Q: What does LAK on r²SCAN geometries give for an In atom (bonded to 5 O at 2.02 to 2.31 Å) in amorphous indium-zinc oxide (5:1 In:Zn) (defect-free, quenched sample 7) (remark: such values missed their lab check, which had only other elements; a learned potential made the glass)?
A: The quadrupole coupling C_Q of ¹¹⁵In is -172 MHz.

Q: What does DFT-PBEsol give for one Ge adatom on bare α-quartz SiO$_{2}$(0001) with a siloxane-closed (Si–O–Si) termination (remark: not checked against measurements)?
A: The adsorption energy from the free atom (negative if bound) is -0.293 eV.

Q: What does optB86b-vdW on r²SCAN geometries give for vacancy-mediated migration of Pt in rhodium silicide (RhSi) (space group Pnma) (on Si's site, paired with a vacancy of Si, axes b < a < c) (remark: not checked against measurements)?
A: The solute-vacancy binding energy (positive if they attract) is 0.43 eV.

Q: What does DFT (r2SCAN) give for an In atom (bonded to 6 O; 3.60 Å from the defect) at an O vacancy holding one H (charge +1; as H on metal; the missing O was bonded to 4 Zn; nearest metals Zn at 1.9 Å, Zn at 1.9 Å, Zn at 2.1 Å, Zn at 2.6 Å and Zn at 3.2 Å) in amorphous indium-zinc oxide (1:5 In:Zn) (remark: such values missed their lab check, which had only other elements; a learned potential made the glass; the sign means little, as η is near 1)?
A: The quadrupole coupling C_Q of ¹¹⁵In is 201 MHz and the field-gradient asymmetry η is 0.91.

Q: What does HSE06-D3(BJ)//r²SCAN+rVV10 give for the etch step H2O2(g) → H2O (near the surface, with no covalent bond to it) + O (on a further Ge and a further Si), with the surface's Ge-Si parted (the first reaction of H2O2 near the Ge-Si dimer bond of (*Ge)(*Si)(*SiH)GeH) on H/Si$_{0.5}$Ge$_{0.5}$(100)-(2×1) at a coverage of one H on each dimer atom (at a site with one Ge that starts bonded to H at 1.54, Si at 2.40, Si at 2.46 and Ge at 2.44 Å, 1.22 nm² cell) (remark: its k-points omit Γ, so the gap may be too wide; one random arrangement of the alloy)?
A: The calculated gap of the thin slab with its surface states (before the step) is 2.07 eV, the highest occupied level of the slab (before the step, relative to vacuum) is -5.26 eV, the lowest unoccupied level of the slab (before the step, relative to vacuum) is -3.19 eV, the calculated gap of the thin slab with its surface states (at the transition state) is 1.45 eV and the calculated gap of the thin slab with its surface states (with the products adsorbed) is 2.07 eV.

Q: What does r²SCAN+rVV10 on rescaled r²SCAN geometries give for migration of the Br interstitial in dinickel silicide (Ni$_{2}$Si) (space group Pnma) (at rest Br takes a site of Si and pushes that atom out) (remark: not checked against measurements; the whole cell distorts with the interstitial, so it may depend much on the cell's size; the small cell strains the interstitial, raising its energy; the small cell strains the saddle, raising its energy; the whole cell distorts at a saddle, so it may depend much on the cell's size; an unconverged hop may be higher; a lower path may have been missed)?
A: The migration barrier for diffusion in three dimensions (without zero-point energy) is 0.95 eV and the migration barrier for diffusion in three dimensions (with zero-point energy from r2SCAN) is 0.94 eV.

Q: What does HISS give for Co$_{Ti}$ in tetragonal strontium titanate (net spin 4 μB at charge -1 and 3 μB at charge -2) (remark: depends on the cell's size; may include a distortion of the host itself; this method missed its lab check)?
A: The transition level above valence band (-1/-2) is 1.95 eV and the transition level below conduction band (-1/-2) is 2.11 eV.

Q: What does hybrid DFT (HSE06) give for a C vacancy near the interface of SiO2 on 4H-SiC(1-100) (3.7 Å into the 4H-SiC from interface 1, at a site bonded to 4 Si) (remark: one site in one model)?
A: The net spin moment (charge state 0) is 0.00 μB and the shortest distance across the vacancy, Si-Si (charge state 0) is 2.74 Å.

Task: estimate the HSE06 ΔSCF result for a Zn atom (bonded to 3 O at 1.82 to 1.99 Å; 2.8 Å from the defect's centre; 0.2 Å into the amorphous InGa3Zn2O8 from the interface) at an O vacancy (charge +2; 0.2 Å into the amorphous InGa3Zn2O8 from the interface) in a stack of amorphous Al2O3 on amorphous InGa3Zn2O8 (remark: atoms' shifts narrowly missed their lab check; one small model of the interface; includes a wider rearrangement of the stack).
Answer: core-level Zn 2p binding-energy shift (relative to the same atom without the defect) 1.37 eV

Q: What does ωB97X-D3(BJ) give for the gas-phase ligand exchange RhF6 + TiCl4 → RhClF5 + TiCl3F?
A: The reaction entropy at 298 K and 1 bar is 40.5 J/(mol K) and the zero-point contribution to the reaction enthalpy is -3.4 kJ/mol.

Q: What does DD-r²SCAN give for C$_{O}$ in monoclinic zirconia (on the O site with 3 Zr neighbours at a mean 2.09 Å, net spin 2 μB at charge +2 and 1 μB at charge +1, in a metastable form at charge +1) (remark: one charge is never the lowest (negative U); the spin is unsure)?
A: The transition level above valence band (+2/+1) is 3.44 eV and the transition level below conduction band (+2/+1) is 2.57 eV.

Q: What does ωB97X-D3(BJ) give for the gas-phase protolysis PtF6 + HBr → PtBrF5 + HF?
A: The transition-state entropy at 298 K and 1 bar (relative to the separated reactants, triplet path, step 2 of 2) is -94.3 J/(mol K) and the zero-point contribution to the transition-state enthalpy (relative to the separated reactants, triplet path, step 2 of 2) is 8.1 kJ/mol.

Task: estimate the r²SCAN+rVV10 result for an N atom (in C8H23N2Si; bonded to H, 2 C and Si; donating an H bond to O) of reacted SiH2(NEt2)2 (turned into C8H23N2Si (with H from the slab, on Ga and O)) on InGaZnO$_{4}$ (amorphous, 6.9 surface OH per nm²) (coverage 0.43 per nm²) (remark: one small patch, and a learned potential made the glass; the surface is metastable, as it has a lower form; other products may be lower).
Answer: bond length N-H 1.05 Å, bond length N-C 1.48 Å, bond length N-Si 2.02 Å, hydrogen-bond length from H to its acceptor (donated to O) 1.69 Å and height above the adsorbate-free surface's top heavy atom 1.5 Å

Q: What does DD-r²SCAN + one-dimensional multiphonon theory with HSE06 coupling give for O$_{i}$-H$_{i}$ in bixbyite indium oxide (net spin 1 μB at charge +2 and 0 μB at charge +1, in a metastable form at charge +1) (remark: the pair isn't bound at some charges; the host also self-traps holes; the repulsion is overstated; such values missed their lab check badly, and real capture can be far faster)?
A: The direct multiphonon capture cross-section at 300 K (hole capture at charge +1) is 3.5e-20 cm².

Task: estimate the DFT (r2SCAN) result for Zn at the coincidence interface of Cu(001) with TiN(001) (substituting for Cu 3.3 Å from the interface plane, one solute atom per 0.83 nm², matched at 13:9 surface cells, rotated by 33.7°, TiN strained by 1.5% and 1.5%) (remark: not checked against measurements; an idealized interface, with no sites tried inside the TiN).
Answer: segregation energy from a substitutional site in bulk Cu (negative if bound) -0.04 eV

Task: estimate the optB88-vdW//rev-vdW-DF2 result for the reaction of adsorbed Cp with adsorbed atomic O to form adsorbed cyclo[CCHCHCHCH] and adsorbed OH on Cu(111) (remark: not checked against measurements).
Answer: reaction energy (each species adsorbed separately) 0.62 eV

Q: What does r²SCAN + harmonic transition-state theory give for V_O near the a-Al$_{2}$O$_{3}$/a-SiO$_{2}$ interface (6.1 Å into the amorphous SiO2 from interface 1, total charge 0, reaction: among the atoms of Si-Si + HF, a step that breaks F-H and forms Si-H and Si-F) (remark: one path at one site in one model; a more direct path may be much lower; may include a change elsewhere in the stack; only H's modes are counted, with one too many at the saddle; no tunnelling; not checked against measurements)?
A: The kinetic isotope effect on the reverse rate, hydrogen over deuterium (at 125 °C) is 1.1 and the kinetic isotope effect on the reverse rate, hydrogen over deuterium (at 400 °C) is 1.1.

Q: What does PBEsol ΔSCF on HSE06 geometries give for an N atom (bonded to 3 Si at 1.72 to 1.78 Å; 4.2 Å from the defect's centre; 0.3 Å into the amorphous Si3N4 from the interface) at a Si vacancy (charge -1; spin moment 1 μB; 3.8 Å into the Si from the interface) in a stack of Si$_{3}$N$_{4}$-covered Si(001) (remark: atoms' shifts narrowly missed their lab check; one small model of the interface; atoms move off their sites)?
A: The initial-state part of the N 1s shift (relative to the same atom without the defect) is -0.29 eV and the final-state (screening) part of the N 1s shift (relative to the same atom without the defect) is -0.06 eV.

Q: What does PW6B95-D3(BJ)//ωB97X-D3(BJ) give for the product complex of the gas-phase ligand exchange MoH3Cl2 + AlH3 → MoH4Cl + AlH2Cl (doublet) (remark: not checked against measurements)?
A: The enthalpy at 298 K relative to the separated reactants is -191.4 kJ/mol.

Q: What does PBE0-D3(BJ) on r²SCAN+rVV10 geometries give for the reaction Si-O + CH3OH → Si-OCH3 + H-O of one molecule with one Si-O bond in Si$_{2}$N$_{2}$O (amorphous) (at one 1.63 Å bond picked for a low transition state, with the attacked Si bonded to 3 O and 1 N, and the leaving O to 2 Si at an angle of 122° to the bond) (remark: barely checked against measurements; a learned potential made the glass; probably about 0.2 eV too low, to judge by coupled cluster on molecules; the attacked bond doesn't fully break)?
A: The transition-state energy (relative to the free gas and the empty glass) is -0.08 eV and the activation barrier (from the molecule's lowest state beside the bond) is 0.57 eV.

Q: What does HSE06 on r²SCAN geometries give for an O atom (bonded to 2 Ga and 2 Zn; to 2 Ga and 1 Zn without the defect; 2.78 Å from the defect) at interstitial H (charge -1; as H on metal; nearest metals Zn at 1.7 Å, Zn at 1.8 Å, Ga at 3.0 Å, Ga at 3.1 Å and Ga at 3.1 Å) in amorphous gallium-zinc oxide (1:1 Ga:Zn) (remark: such values missed their lab check; a learned potential made the glass; usually not the lowest form at this charge)?
A: The quadrupole coupling C_Q of ¹⁷O is 4.40 MHz.

Task: estimate the G0W0@ωB97X-D3(BJ)//ωB97X-D3(BJ) result for gaseous NEt2 (name: diethylaminyl radical) (remark: not checked against measurements).
Answer: binding energy of occupied level 13 (counted from the highest, with levels of like energy grouped) 19.0 eV, binding energy of occupied level 14 (counted from the highest, with levels of like energy grouped) 19.4 eV, binding energy of occupied level 15 (counted from the highest, with levels of like energy grouped) 20.4 eV, binding energy of occupied level 16 (counted from the highest, with levels of like energy grouped) 22.9 eV, binding energy of occupied level 17 (counted from the highest, with levels of like energy grouped) 24.6 eV and binding energy of occupied level 18 (counted from the highest, with levels of like energy grouped) 27.5 eV

Task: estimate the hybrid DFT (HSE06) result for V_O near the m-ZrO$_{2}$(001)/a-SiO$_{2}$ interface (0.5 Å into the monoclinic ZrO2 from interface 2, at a site bonded to 1 Si + 2 Zr, Fermi level at the VBM of monoclinic ZrO2, against O2 molecules) (remark: one site in one model; a nearby site is lower; a lower state of another sort isn't counted; not checked against measurements).
Answer: formation energy (charge +2) -2.42 eV

Task: estimate the transition-state theory on RPBE//r²SCAN+rVV10 result for the reaction H(g) + CH3* → CH4(g) (abstraction by a radical) at a surface C atom on otherwise H-covered diamond(111) (a neighbouring C bears H, 0.88 nm² cell) (remark: r2SCAN+rVV10 missed its lab check on barriers).
Answer: log10 of the rate of crossing the barrier in s⁻¹ (from the gas at 1 Torr, per free site, 700 °C) 0.2, log10 of the rate of crossing the barrier in s⁻¹ (from the gas at 1 Torr, per free site, 900 °C) 1.1 and log10 of the rate of crossing the barrier in s⁻¹ (from the gas at 1 Torr, per free site, 1100 °C) 1.7

Q: What does DFT (r2SCAN) give for Cu$_{Al}$ in sapphire (alumina) (net spin 1 μB at charge -1 and 0 μB at charge -2) (remark: such values missed their lab check)?
A: The emission width at 0 K (electron capture at charge -1) is 0.61 eV and the emission width at 0 K (hole capture at charge -2) is 0.59 eV.

Task: estimate the result of a mean-field microkinetic model on rev-vdW-DF2 (worse than guessing on published processes) for thermal atomic layer deposition of CoSi on the Co/Si-terminated CoSi(100) surface using Co(iPr-amd)_2 followed by SiH$_{2}$Cl$_{2}$ (doses: 10 Pa for 2 s then 100 Pa for 10 s, with 5 s purges, iPr-amd: N,N'-diisopropylacetamidinate) (remark: this model missed its lab check; growth from the precursor alone may be false; the precursor already loosens a ligand as it lands; the model has no sink for the precursor's carbon, so any that stays limits growth; some by-products' volatility is assumed; unlimited, CVD-like growth from an endless supply of gas, off the film's composition, with solid C favoured).
Answer: net Co growth per cycle (400 °C) 1.7 atoms/nm² and net Si growth per cycle (400 °C) 3.4 atoms/nm²

Task: estimate the r²SCAN + defect scattering theory result for Vac$_{Hf}$-C$_{i}$ in hafnium disilicide (HfSi$_{2}$) (space group Cmcm) (remark: not checked against measurements).
Answer: residual resistivity in the dilute limit (averaged over directions) 80.4 μΩ cm per at.%, residual resistivity in the dilute limit (along a) 52.1 μΩ cm per at.%, residual resistivity in the dilute limit (along b) 135 μΩ cm per at.% and residual resistivity in the dilute limit (along c) 53.7 μΩ cm per at.%

Task: estimate the LAK on r²SCAN geometries result for a Zn atom (bonded to 4 O; 3.43 Å from the defect) at an O vacancy holding one H (charge -1; as H on metal; the missing O was bonded to 1 Ga and 3 Zn; nearest metals Zn at 1.3 Å, Ga at 1.7 Å, Zn at 2.0 Å, Zn at 2.1 Å and Zn at 3.2 Å) in amorphous gallium-zinc oxide (1:2 Ga:Zn) (remark: such values missed their lab check; a learned potential made the glass; it may ionize in a larger cell; metals trap two of the electrons, and in HSE06 such forms are almost never as stable as charge +1).
Answer: quadrupole coupling C_Q of ⁶⁷Zn 19.1 MHz

Task: estimate the PBEsol on rescaled r²SCAN geometries result for a free-standing 2.29 nm thick (100) film of ZrN (space group Fm-3m) (10 atomic layers, 300 K, current along [001]) (remark: not checked against measurements).
Answer: ballistic conductance per width (Fermi level shifted by -0.2 eV) 27.1 G₀/nm, ballistic conductance per width (Fermi level shifted by -0.1 eV) 27.8 G₀/nm, ballistic conductance per width (Fermi level shifted by +0.1 eV) 29.6 G₀/nm and ballistic conductance per width (Fermi level shifted by +0.2 eV) 29.6 G₀/nm

Q: What does optB88-vdW//rev-vdW-DF2 give for the reaction N2H4* → 2 NH2* on Ru(0001) precovered with 1.9 (MeCp) per nm² (1.59 nm² cell) (remark: not checked against measurements)?
A: The reaction energy (each species adsorbed separately) is -1.87 eV.

Q: What does r²SCAN+rVV10 give for a C atom (in C7H11NZr; bonded to H, 2 C and Zr; one of 5 alike) of the adsorbed product of the step O-H* + O-Zr(C5H5)(NMe2)2* → (O)2Zr(C5H5)(NMe2)* + HNMe2 (earlier: ZrCp(NMe2)3 binds at O-H and loses NMe2 as HNMe2) on hydroxyl-covered monoclinic HfO$_{2}$($\bar{1}$11) with OH densities of 2.3 nm⁻² (terminal) and 2.3 nm⁻² (bridging) (coverage 0.76 per nm²) (remark: the product may have lower forms)?
A: The bond length C-H is 1.08 Å, the shortest bond length C-C is 1.41 Å, the longest bond length C-C is 1.42 Å, the bond length C-Zr is 2.57 Å and the height above the adsorbate-free surface's top heavy atom is 2.1 Å.

Q: What does DFT (r2SCAN) give for palladium silicide (Pd$_{2}$Si) (space group P$\bar{6}$2m) (Fe2P-type structure)?
A: The lattice constant a is 6.476 Å and the lattice constant c is 3.498 Å.
Measurements on it find a = 6.5 Å (Fe2P type).